* argutite (GeO2), (1 0 0) facet, t_film = 11.0 Å: MACE-MPA-0 (machine-learned potential) surface energy σ 0.9 J/m2